{"formula": "trigonal Te", "sg": "P3_121, No. 152", "case": "(0001) facet, 9.9 Å thin film", "xc": "r2SCAN", "work function [eV]": 4.69, "experiment": "Te (P3121): work function = 4.73 eV (approximate, photoelectric threshold)"}
{"formula": "rhombohedral LaRuCo2", "sg": "R3m, No. 160", "case": "(11-20) facet, 8.3 Å thin film", "xc": "r2SCAN", "surface energy [J/m²]": 1.62}
{"formula": "Hf3ZrO", "sg": "R-3m", "case": "Sn substituting for Zr, 1 in 7", "xc": "PBEsol", "substitution energy [eV]": -0.07}
{"formula": "HfTiGe", "sg": "P31m", "case": "neutral Ge vacancy (next to 6 Hf and 3 Ti), 27-atom cell", "xc": "r²SCAN+SOC", "density of states within about 0.4 eV of the Fermi level [states/eV per atom]": 0.657}
{"formula": "Ag3Al5", "sg": "P4/mmm", "xc": "PBEsol", "remark": "without LO-TO splitting", "highest zone-center phonon frequency [cm⁻¹]": 318}
{"formula": "LaRh2CoGa4", "sg": "R-3m", "case": "(11-20) surface, 8.3 Å film", "xc": "HSE06", "calculated band gap [eV]": 0.00}
{"formula": "Ru4NiAl5", "sg": "P4/mmm", "xc": "PBEsol", "formation energy [eV per atom]": -0.66}
{"formula": "tetragonal RhCoP", "sg": "P4/nmm, No. 129", "xc": "r²SCAN+SOC", "density of states within about 0.2 eV of the Fermi level [states/eV per atom]": 0.750}